Computed values

Calculations on Si-site Ir (Ir_Si) in CoSi2 (cobalt silicide) (space group Fm-3m, #225) (rich limits set by the pure elements or spontaneous vacancies, ignoring other compounds) with r²SCAN (remark: not checked against measurements) yield an Ir impurity formation energy in the Co-rich limit, referenced to bulk Ir of 0.12 eV and an Ir impurity formation energy in the Si-rich limit, referenced to bulk Ir of 0.74 eV.
Calculations on an interstitial P atom (P_i) in MoSi2 (molybdenum silicide) (space group I4/mmm, #139) (most stable site, P taken from PH3 with release of H2) with r2SCAN+rVV10 on rescaled r2SCAN geometries (remark: not checked against measurements) yield a solution energy without ZPE correction of 5.57 eV and a solution energy including r2SCAN zero-point energy of 5.40 eV.
With PBEsol on rescaled r2SCAN geometries, we obtain for P trapped at a vacancy of Co in CoSi (space group P213) (P next to 6 Co and 4 Si, one Si atom moved from its own site to a site of Co, including the vacancy's formation, P taken from P2 gas, removed Co referred to the pure element) (remark: not checked against measurements) a solution energy without ZPE correction of 2.44 eV and a solution energy including r2SCAN zero-point energy of 2.48 eV.
Calculations on W-site vanadium in WC (tungsten carbide) (space group P-6m2, #187) (rich limits set by the pure elements or spontaneous vacancies, ignoring other compounds) with PBEsol on r2SCAN geometries (remark: not checked against measurements) yield a V impurity formation energy in the W-rich limit, referenced to bulk V of 0.13 eV and a V impurity formation energy in the C-rich limit, referenced to bulk V of -0.36 eV.